Calculated properties

Q: What does PBEsol give for LaIrAuAl5 (space group Imm2, No. 44)?
A: The formation energy is -0.67 eV atom⁻¹.

Task: estimate the SOGGA result for Cu4Al3 (space group R3, No. 146).
Answer: computed band-gap energy 0.00 eV
As measured, Cu4Al3 (monoclinic) has a band gap of 0 eV (metallic, no gap).

Task: estimate the PET-OMat-S (machine-learned potential) result for a (001)-oriented surface of CrIr2 (space group Cmcm, No. 63) (film thickness 4.2 Å).
Answer: E_surf 2.45 J/m²

Task: estimate the PET-OMat-S (machine-learned potential) result for Y2FeIrGa4 (space group Amm2, No. 38) (remark: not the ground state).
Answer: isotropic shear modulus μ (Hill approximation) 25.67 GPa, VRH Young's modulus 70.48 GPa, Hill-averaged Poisson ratio 0.373, longitudinal wave velocity of the polycrystalline aggregate 3.962 km s⁻¹, polycrystalline shear wave velocity 1.784 km s⁻¹ and Debye temperature ΘD from the average sound velocity 228.0 K

Task: estimate the HSE06 result for CdNiF4 (space group Cmmm, No. 65).
Answer: me* 0.49 m_0

Q: What does PBEsol give for the (100) surface of Zr3W3N4 (space group C2) (7.8 Å film)?
A: The electron work function is 3.52 eV.

Q: What does r²SCAN give for a (001)-oriented surface of YRh4Ge2 (space group P42/mnm, No. 136) (film thickness 7.7 Å)?
A: The E_surf is 2.01 J/m².

Task: estimate the r²SCAN result for a neutral F interstitial in Rb2NaRuF6 (space group Fm-3m) (30-atom cell).
Answer: average DOS within approximately ±0.4 eV of the Fermi level 0.154 states/eV per atom, degree of spin polarisation around EF -54.17 %, total spin moment ms of the cell 2 Bohr magnetons and maximum spin magnetic moment on a single atom 0.711 Bohr magnetons

Task: estimate the r²SCAN result for Cl at the S position in Sc2S (space group P63mc, No. 186) (1 in every 8 substituted) (remark: doubtful: the average over energy may be far from the value at the Fermi level itself, and can even change the other way).
Answer: average DOS within approximately ±0.4 eV of the Fermi level 0.921 states/eV per atom

Q: What does PET-MAD-S 1.6 (machine-learned potential) give for MgZr2Mo (space group P4/mmm, No. 123)?
A: The formation energy is -0.03 eV atom⁻¹.

Task: estimate the HSE06 result for Hf2Zr4GaSb2 (space group Amm2, No. 38).
Answer: atomic volume 21.6 A^3/atom

Q: What does PBEsol+D3 give for a (11-20)-oriented surface of BaLaNO (space group R3m, No. 160) (film thickness 11.3 Å)?
A: The E_vac − E_CBM is 1.20 eV.